At the SOGGA level, As substituting for S in Cu2 Rb2 S1 Te1 (Amm2, No. 38) (1 in every 6 substituted) (remark: doubtful: it includes the strain energy of another functional's geometry) shows an energy of substitution of 2.29 eV.
According to LDA, the (110) surface of MgAgSn (I4/mmm) (9.0 Å film) (remark: doubtful: it includes the strain energy of another functional's geometry) has an E<sub>surf</sub> of 0.83 J/m^2.
According to r²SCAN, a neutral Pt-on-Cu antisite in Mg-Pt-Cu compound Mg<sub>4</sub>PtCu (I422, No. 97) (48-site supercell) has an average outward breathing displacement of the defect's nearest neighbours of 0.003 angstrom and a largest displacement of a host atom of 0.113 angstrom.
At the HSE06 level, Ge substituting for In in Au-Zn-In compound Au<sub>2</sub>Zn<sub>2</sub>In (I4/mmm, No. 139) (1 in every 5 substituted) shows an energy of substitution of 0.78 eV.
Measurements on V (Im-3m) find a = 3.03 Å (bcc). At the r²SCAN level, body-centered cubic vanadium shows a length of lattice vector a of 2.983 angstrom.
According to PET-OMat-S (machine-learned potential), the (110) surface of Hf4NiGe4 (C2/m) (10.4 Å film) has an E<sub>surf</sub> of 1.88 J/m^2.
According to r²SCAN, Li4Mn2Br7Cl (P1) (close pair) has a total magnetic moment per cell of 20 μ_B, a largest local spin magnetic moment μ<sub>spin</sub> of 4.608 μ_B and a pair binding energy (negative = bound) of 0.004 eV.
According to PBEsol, the (110) surface plane of Fe-Ir-Ni compound Fe<sub>2</sub>Ir<sub>5</sub>Ni<sub>2</sub> (C2/m, No. 12) (slab thickness = 10.6 Å) (remark: not the ground state) has a work function φ of 5.08 eV.
At the r²SCAN level, Hg substituting for Zn in calcium zinc fluoride (CaZnF<sub>5</sub>) (C2/c, No. 15) (1 in every 4 substituted) shows an electronic density of states near the Fermi level (within about 0.4 eV) of 0.470 states/eV per atom.
According to HSE06, titanium niobium vanadium boride (TiNb<sub>2</sub>V<sub>2</sub>B<sub>6</sub>) (Cmmm, No. 65) has an electronic density of states near the Fermi level (within about 0.4 eV) of 0.188 states/eV per atom.
At the HSE06 level, Ge substituting for P (site 1 of 2) in Al2 N1 P1 (Cm, No. 8) (1 in every 8 substituted) shows a calculated ε(lowest unoccupied) − ε(highest occupied) of 0.000 eV.
At the PBEsol level, MgTiIrPt (I-4m2) (remark: doubtful: the average over energy may be far from the value at the Fermi level itself, and can even change the other way) shows an electronic density of states near the Fermi level (within about 0.4 eV) of 0.369 states/eV per atom.
According to HSE06, a (111) film of Mn3Rh (about 8 Å thick) has a work function φ of 4.84 eV.
According to PBEsol, a neutral Zn vacancy (8-fold site) in Zr5RhZn4 (P4/mmm) (40-atom cell) has an electronic density of states near the Fermi level (within about 0.4 eV) of 0.657 states/eV per atom.
At the HSE06 level, the (11-20) surface of NbPtGe (P-6m2) (12.9 Å film) (remark: doubtful) shows an electronic density of states near the Fermi level (within about 0.2 eV) of 0.543 states/eV per atom.
According to HSE06+D3(BJ), Mo1 S3 Se1 V1 (Pmm2, No. 25) has an electronic density of states near the Fermi level (within about 0.4 eV) of 0.340 states/eV per atom.
At the HSE06 level, cesium strontium zinc selenide (Cs<sub>2</sub>SrZn<sub>2</sub>Se<sub>4</sub>) (C2/m, No. 12) shows a volume per atom of 31.8 A^3/atom.
At the MACE-MPA-0 (machine-learned potential) level, the (100) surface of Mg5Sb (Cmmm) (8.9 Å film) shows an E<sub>surf</sub> of 0.54 J/m^2.
According to optB88-vdW, a neutral Cu interstitial in Ga2Al4P3Sb3 (Pm) (48-atom cell, from the pure elements) (remark: doubtful: it includes the strain energy of another functional's geometry) has an E<sub>form</sub> of 1.88 eV.
At the PBEsol level, strontium silver zinc phosphide (Sr<sub>3</sub>Ag<sub>2</sub>Zn<sub>2</sub>P<sub>4</sub>) (P-3m1, No. 164) shows an electronic density of states near the Fermi level (within about 0.4 eV) of 0.098 states/eV per atom.
At the r²SCAN level, a neutral Ir vacancy in WMoIr3Co3 (P-6m2) (24-atom cell) shows an electronic density of states near the Fermi level (within about 0.4 eV) of 0.688 states/eV per atom, a spin polarization near the Fermi level of -7.25 % and a largest local spin magnetic moment μ<sub>spin</sub> of 1.531 μ_B.
According to optB88-vdW, Sn substituting for Ru in B2 RuAl (Pm-3m) (1 in 16) (remark: doubtful: it includes the strain energy of another functional's geometry) has an energy of substitution of 1.69 eV.
At the r²SCAN level, Cd substituting for Cu in L12 AuCu<sub>3</sub> (1 in every 24 substituted) (remark: doubtful) shows an electronic density of states near the Fermi level (within about 0.4 eV) of 0.286 states/eV per atom.
According to HSE06, the B1 C1 Na1 (11-20) surface (P6<sub>3</sub>/mmc, No. 194) (slab thickness = 4.2 Å) has a calculated direct gap E<sub>g</sub>,dir of 1.895 eV.